zinc- and zirconium-codoped wurtzite AlN, with 8.33% and 8.33% of cation sites occupied, respectively, (0001) film at +1% biaxial strain, one quasi-random Al40Zn4Zr4N48 cell, single domain by DFT (LDA) (remark: not checked against measurements) => elastic modulus C11 338 GPa, elastic modulus C12 136 GPa, elastic modulus C13 120 GPa, elastic modulus C33 282 GPa, elastic modulus C44 104 GPa
wurtzite-structure GaN with 33.3% of its cation sites occupied by Sb, stress-free, one quasi-random Ga32Sb16N48 cell, single domain by DFT-PBEsol (remark: not checked against measurements) => elastic modulus C11 208 GPa, elastic modulus C12 87 GPa, elastic modulus C13 84 GPa, elastic modulus C33 160 GPa, elastic modulus C44 47 GPa
polar orthorhombic HfO2 (space group Pca2_1) with 6.25% of the cations replaced by Al and 6.25% by Nb, stress-free, one quasi-random Hf28Al2Nb2O64 cell, single domain, axis 1 the long one and 3 along the polarization as counted from fluorite by DFT (LDA) (remark: not checked against measurements) => elastic modulus C11 386 GPa, elastic modulus C22 405 GPa, elastic modulus C33 400 GPa, elastic modulus C23 137 GPa, elastic modulus C13 117 GPa, elastic modulus C12 151 GPa
wz-AlN alloyed with P at an anion fraction of 2.08%, stress-free, Al48PN47 cell, single domain by DFT-r2SCAN (remark: not checked against measurements) => elastic modulus C11 396 GPa, elastic modulus C12 135 GPa, elastic modulus C13 103 GPa, elastic modulus C33 374 GPa, elastic modulus C44 119 GPa
polar orthorhombic (Pca21) ZrO2 with Ga on 12.5% of the cation sites and F on 6.25% of the anion sites, stress-free, one quasi-random Zr28Ga4O60F4 cell, single domain, axis 1 the long one and 3 along the polarization as counted from fluorite by DFT-PBEsol (remark: not checked against measurements) => elastic modulus C11 287 GPa, elastic modulus C22 340 GPa, elastic modulus C33 353 GPa, elastic modulus C23 123 GPa, elastic modulus C13 89 GPa, elastic modulus C12 109 GPa
GaN (wurtzite), Sc content 16.7% of all cation sites, adjacent basal planes filled in turn by Sc, stress-free, Ga40Sc8N48 cell, single domain by r²SCAN+rVV10 (remark: not checked against measurements) => elastic modulus C11 323 GPa, elastic modulus C12 130 GPa, elastic modulus C13 110 GPa, elastic modulus C33 338 GPa, elastic modulus C44 73 GPa
polar orthorhombic ZrO2 (space group Pca2_1) with 3.12% of the cations replaced by Ca and 6.25% by Nb, stress-free, one quasi-random Zr29Nb2CaO64 cell, single domain, axis 1 the long one and 3 along the polarization as counted from fluorite by r²SCAN+rVV10 (remark: not checked against measurements) => elastic modulus C11 360 GPa, elastic modulus C22 376 GPa, elastic modulus C33 363 GPa, elastic modulus C23 122 GPa, elastic modulus C13 105 GPa, elastic modulus C12 139 GPa
polar orthorhombic (Pca21) Hf0.5Zr0.5O2 with Sm on 12.5% of the cation sites and compensating vacancies on 3.12% of the O sites, stress-free, one quasi-random Hf14Zr14Sm4O62 cell, single domain, axis 1 the long one and 3 along the polarization as counted from fluorite by r²SCAN+rVV10 (remark: not checked against measurements; the polar phase is strongly distorted) => elastic modulus C11 337 GPa, elastic modulus C22 409 GPa, elastic modulus C33 387 GPa, elastic modulus C23 141 GPa, elastic modulus C13 102 GPa, elastic modulus C12 131 GPa
polar orthorhombic (Pca21) Hf0.5Zr0.5O2 with Ca on 3.12% of the cation sites and compensating vacancies on 1.56% of the O sites, (001) film at -1% biaxial strain, one quasi-random Zr16Hf15CaO63 cell, single domain, axis 1 the long one and 3 along the polarization as counted from fluorite by DFT-r2SCAN (remark: not checked against measurements) => elastic modulus C11 397 GPa, elastic modulus C22 394 GPa, elastic modulus C33 403 GPa, elastic modulus C23 138 GPa, elastic modulus C13 125 GPa, elastic modulus C12 167 GPa
polar o-ZrO2 with 25% of the cations replaced by Ti, stress-free, one quasi-random Zr24Ti8O64 cell, single domain, axis 1 the long one and 3 along the polarization as counted from fluorite by DFT (LDA) (remark: not checked against measurements) => elastic modulus C11 331 GPa, elastic modulus C22 376 GPa, elastic modulus C33 362 GPa, elastic modulus C23 119 GPa, elastic modulus C13 92 GPa, elastic modulus C12 126 GPa
polar orthorhombic (Pca21) Hf0.25Zr0.75O2 with uncompensated vacancies on 1.56% of the O sites, stress-free, one quasi-random Zr24Hf8O63 cell, single domain, axis 1 the long one and 3 along the polarization as counted from fluorite by r²SCAN+rVV10 (remark: not checked against measurements) => elastic modulus C11 383 GPa, elastic modulus C22 387 GPa, elastic modulus C33 364 GPa, elastic modulus C23 124 GPa, elastic modulus C13 112 GPa, elastic modulus C12 151 GPa
polar orthorhombic (Pca21) HfO2 with Gd on 6.25% of the cation sites, Sc on 6.25% of the cation sites and compensating vacancies on 3.12% of the O sites, stress-free, one quasi-random Hf28Gd2Sc2O62 cell, single domain, axis 1 the long one and 3 along the polarization as counted from fluorite by DFT (LDA) (remark: not checked against measurements) => elastic modulus C11 390 GPa, elastic modulus C22 386 GPa, elastic modulus C33 391 GPa, elastic modulus C23 137 GPa, elastic modulus C13 136 GPa, elastic modulus C12 162 GPa